DFT results

At the transition-state theory on HSE06-D3(BJ)//r2SCAN+rVV10 level, the reaction Ru(tmm)(CO)3 → Ru(tmm)(CO)2* + CO (Ru(tmm)(CO)3 = tricarbonyl(trimethylenemethane)ruthenium) at a full inhibitor layer of (dimethylamino)trimethylsilane (bound by SiMe3(NMe2) + H* → SiC3H9* + C2H7N; 3.1 per nm²) on OH-terminated monoclinic HfO2(-111) (2.3 terminal and 2.3 bridging OH nm⁻²) (1.31 nm² cell, gas at 10 Pa) (remark: not checked against measurements; from a constrained structure, not a true saddle; with estimated vibrations) shows an Arrhenius activation energy for reaction from the adsorbed state (250 °C) of 4.80 eV, a decadic logarithm of the rate coefficient in s⁻¹ for reaction out of the adsorbed state at 250 °C of -33.4 and a log10 of the fraction of impinging molecules that react at 250 °C of -47.6.
According to transition-state theory on ωB97M-V//r2SCAN+rVV10, the reaction MoH(C5H5)2* + H2 → MoH2(C5H5)2* + H* (with that H on an atom that held the fragment, and then MoC10H12 leaves to the gas) on amorphous SiO2 with 4.1 OH per nm², carrying the product of O-H* + MoCp2H2 → O-MoH(C5H5)2* + H2 (1.45 nm² cell, gas at 10 Pa) (remark: not checked against measurements; an approximate top, which may be no true saddle; one patch of a glass that a learned potential made; the precursor's own reaction is doubtful; the slab has a lower form) has an Arrhenius activation energy for reaction from the adsorbed state (250 °C) of 1.26 eV, a decadic logarithm of the rate coefficient in s⁻¹ for reaction out of the adsorbed state at 250 °C of -0.5, a log10(k_−1/s⁻¹) for the reverse step at 250 °C of 1.0 and a log10 of the fraction of impinging molecules that react at 250 °C of -13.2.
According to transition-state theory on optB88-vdW//r2SCAN+rVV10, the reaction Al(iBu)3 → C12H26Al* + H* (by C-H scission; Al(iBu)3 = triisobutylaluminium) at a full inhibitor layer of aniline (bound by aniline → C6H6N* + ½ H2; 5.4 per nm²) on bare Cu(111) surface (1.48 nm² cell, gas at 10 Pa) (remark: not checked against measurements; a surface atom is drawn up, over an unknown barrier; an unconfirmed saddle; with estimated vibrations) has an Arrhenius activation energy for reaction from the adsorbed state (250 °C) of 1.77 eV, a decadic logarithm of the rate coefficient in s⁻¹ for reaction out of the adsorbed state at 250 °C of -3.8 and a log10 of the fraction of impinging molecules that react at 250 °C of -15.2.
According to transition-state theory on rev-vdW-DF2//r2SCAN+rVV10, the reaction Ru(tmm)(CO)3 → Ru(tmm)(CO)2* + CO* (Ru(tmm)(CO)3 = tricarbonyl(trimethylenemethane)ruthenium) at a full inhibitor layer of isopropanol (bound by iPrOH → C3H7O* + ½ H2; 5.0 per nm²), less one molecule per cell, on clean TiN(100) (1.78 nm² cell, gas at 10 Pa) (remark: not checked against measurements; from a constrained structure, not a true saddle; its electronic state is in doubt; the top may be a constrained point on the way into the layer; with estimated vibrations) has an Arrhenius activation energy for reaction from the adsorbed state (250 °C) of 1.47 eV, a decadic logarithm of the rate coefficient in s⁻¹ for reaction out of the adsorbed state at 250 °C of -2.9 and a log10 of forward reaction events per site per second at 250 °C, disregarding the reverse reaction of -12.8.
At the transition-state theory on rev-vdW-DF2//r2SCAN+rVV10 level, the reaction SiH(NMe2)3 → Si(NMe2)3* + H* (SiH(NMe2)3 = tris(dimethylamino)silane) at a full inhibitor layer of aniline (bound by aniline → C6H6N* + ½ H2; 2.7 per nm²) on bare W(110) surface (1.48 nm² cell, gas at 10 Pa) (remark: not checked against measurements; with estimated vibrations) shows an Arrhenius activation energy for reaction from the adsorbed state (250 °C) of 1.63 eV, a decadic logarithm of the rate coefficient in s⁻¹ for reaction out of the adsorbed state at 250 °C of -5.4, a log10(k_−1/s⁻¹) for the reverse step at 250 °C of -4.2 and a log10 of the fraction of impinging molecules that react at 250 °C of -17.8.
At the transition-state theory on optB88-vdW//r2SCAN+rVV10 level, the reaction Ru(EtCp)2 → C14H17Ru* + H* (by C-H scission; Ru(EtCp)2 = bis(ethylcyclopentadienyl)ruthenium) at a full inhibitor layer of pinacolborane (bound by HBpin → BC6H12O2* + ½ H2; 2.5 per nm²), less one molecule per cell, on bare Ru(0001) surface (1.57 nm² cell, gas at 10 Pa) (remark: not checked against measurements; an unconfirmed saddle; with estimated vibrations) shows an Arrhenius activation energy for reaction from the adsorbed state (250 °C) of 0.27 eV, a decadic logarithm of the rate coefficient in s⁻¹ for reaction out of the adsorbed state at 250 °C of 10.5 and a log10 of the fraction of impinging molecules that react at 250 °C of -0.6.
At the transition-state theory on optB88-vdW//r2SCAN+rVV10 level, the reaction CoCp2 → C10H9Co* + H* (by C-H scission; CoCp2 = bis(cyclopentadienyl)cobalt) at a full inhibitor layer of butanethiol (bound by BuSH → C4H9S* + ½ H2; 6.1 per nm²), less one molecule per cell, on bare Co(0001) surface (1.47 nm² cell, gas at 10 Pa) (remark: not checked against measurements; a higher saddle may lie on the way; an unconfirmed saddle; its electronic state is in doubt; with estimated vibrations) shows an Arrhenius activation energy for reaction from the adsorbed state (250 °C) of 1.39 eV and a decadic logarithm of the rate coefficient in s⁻¹ for reaction out of the adsorbed state at 250 °C of -2.2.